- amorphous In-Ga-Zn oxide (In:Ga:Zn = 10:1:1), In atom (bonded to 5 O; 2.91 Å from the defect) at interstitial H (charge +1; as a hydroxyl; nearest metals Zn at 2.2 Å, In at 2.5 Å, In at 2.6 Å, In at 2.7 Å and In at 2.9 Å): HSE06 on r2SCAN geometries (remark: such values missed their lab check, which had only other elements; a learned potential made the glass) ¹¹⁵In NQCC (C_Q) 210 MHz
- S substituting for Mo at the coincidence interface of tetragonal MoSi2(110) with two sheets of graphene, one solute atom per 0.71 nm², matched at 4:13 surface cells, rotated by 13.9°, graphene strained by 2.1% and 1.8%: RPBE+D4 (remark: not checked against measurements; an idealized interface, with no sites tried inside the graphene; the solute relaxes over 1 Å off that site) ΔE$_{seg}$ for the lowest-energy segregation site, bulk MoSi$_2$ substitutional reference (negative = attractive) -4.06 eV